First-principles data

| Crystal | Symmetry | Case | Method | Surface energy per unit area [J/m^2] |
|---|---|---|---|---|
| Cd2SeTe | P3m1 | (11-20) surface, 6.7 Å film | PET-OMAD-S (machine-learned potential) | 0.3 |